| compound | system | functional | remark | optical permittivity normal to (001) |
|---|---|---|---|---|
| PbTiO₃ (bulk, tetragonal, P4mm) | at -3% biaxial strain in its (001) plane | PBEsol on r2SCAN+rVV10 geometries | not checked against measurements | 6.36 |